Calculated properties

amorphous SiO₂ with 4.1×10¹⁴ OH/cm², MoF6 adsorbed on a full inhibitor layer of (dimethylamino)trimethylsilane (bound by SiMe3(NMe2) + H* → SiC3H9* + C2H7N; 2.8 per nm²), 1.45 nm² cell; r2SCAN+rVV10 (remark: not checked against measurements; one patch of a glass that a learned potential made; the slab has a lower form); molecular adsorption energy, E(surface + molecule) − E(surface) − E(molecule): -0.36 eV
W (110), bare, tricarbonyl(trimethylenemethane)ruthenium adsorbed on a full inhibitor layer of butanethiol (bound by BuSH → C4H9* + S* + ½ H2; 2.7 per nm²), less one molecule per cell,, 1.48 nm² cell; optB88-vdW//r2SCAN+rVV10 (remark: not checked against measurements; the inhibitors move aside, over an unknown barrier); molecular adsorption energy, E(surface + molecule) − E(surface) − E(molecule): -3.47 eV
Cu (111), bare, RuO4 adsorbed on a full inhibitor layer of CF3COOH (bound by CF3COOH → C2O2F3* + ½ H2; 6.1 per nm²), 1.48 nm² cell; r2SCAN+rVV10 (remark: not checked against measurements; it binds more strongly between the inhibitors); molecular adsorption energy, E(surface + molecule) − E(surface) − E(molecule): -0.27 eV
Si(100) (2×1) reconstructed surface with every dimer atom capped by one H, Si2Cl6 adsorbed, 1.18 nm² cell; r2SCAN+rVV10 (remark: not checked against measurements); molecular adsorption energy, E(surface + molecule) − E(surface) − E(molecule): -0.46 eV
amorphous HfO2 with 6.7 OH per nm², methoxo(methyl)bis(methylcyclopentadienyl)hafnium adsorbed on a full inhibitor layer of trimethoxy(propyl)silane (bound by Si(nPr)(OMe)3 + H* → SiC5H13O2* + CH4O; 2.5 per nm²), less one molecule per cell,, 1.19 nm² cell; rev-vdW-DF2//r2SCAN+rVV10 (remark: not checked against measurements; one patch of a glass that a learned potential made); molecular adsorption energy, E(surface + molecule) − E(surface) − E(molecule): -0.97 eV
a-Si₃N₄ surface bearing 4.3 NH₂ groups and 4.3 NH groups per nm², bis(tert-butylimido)bis(dimethylamido)molybdenum adsorbed on a full inhibitor layer of acetylacetone (enol) (bound by Hacac + NH2* → C5H7O2* + NH3; 3.4 per nm²), less one molecule per cell,, 1.16 nm² cell; HSE06-D3(BJ)//r2SCAN+rVV10 (remark: not checked against measurements; crowded by its periodic images; one patch of a glass that a learned potential made; the slab has a lower form); molecular adsorption energy, E(surface + molecule) − E(surface) − E(molecule): -0.89 eV
amorphous Al2O3 with 7.2 OH per nm², diethyl disulfide adsorbed, 1.11 nm² cell; optB88-vdW//r2SCAN+rVV10 (remark: not checked against measurements; one patch of a glass that a learned potential made; the slab has a lower form); molecular adsorption energy, E(surface + molecule) − E(surface) − E(molecule): -1.26 eV
Pt (111), bare, H2 adsorbed, 1.07 nm² cell; RPBE//r2SCAN+rVV10 (remark: not checked against measurements; its electronic state is in doubt); molecular adsorption energy, E(surface + molecule) − E(surface) − E(molecule): 0.07 eV
bare Mo(110), HfCl4 adsorbed on a full inhibitor layer of ethanol (bound by EtOH → C2H5O* + ½ H2; 5.9 per nm²), less one molecule per cell,, 1.54 nm² cell; r2SCAN+rVV10 (remark: not checked against measurements; it binds more strongly between the inhibitors; its electronic state is in doubt; the reference layer relaxed to a lower form); molecular adsorption energy, E(surface + molecule) − E(surface) − E(molecule): -0.36 eV
bare WC(0001), ending in W, MoCl5 adsorbed on a full inhibitor layer of aniline (bound by aniline → C6H6N* + ½ H2; 3.4 per nm²), 0.88 nm² cell; r2SCAN+rVV10 (remark: not checked against measurements; the adsorbed precursor is ionized, so this holds only at about one per cell); molecular adsorption energy, E(surface + molecule) − E(surface) − E(molecule): -2.51 eV
amorphous WO3 with 4.1 OH per nm² (a model of tungsten's native oxide), H2O adsorbed on a full inhibitor layer of (dimethylamino)trimethylsilane (bound by SiMe3(NMe2) + H* → SiC3H9* + C2H7N; 2.7 per nm²), 1.46 nm² cell; optB88-vdW//r2SCAN+rVV10 (remark: r2SCAN+rVV10 missed its lab check on layers' densities and losses; one patch of a glass that a learned potential made); molecular adsorption energy, E(surface + molecule) − E(surface) − E(molecule): -0.42 eV
clean (100)-oriented TiN surface, MoO2Cl2 adsorbed on a full inhibitor layer of benzenethiol (bound by PhSH → C6H5S* + ½ H2; 2.8 per nm²), less one molecule per cell,, 1.78 nm² cell; rev-vdW-DF2//r2SCAN+rVV10 (remark: not checked against measurements; its electronic state is in doubt); molecular adsorption energy, E(surface + molecule) − E(surface) − E(molecule): -3.54 eV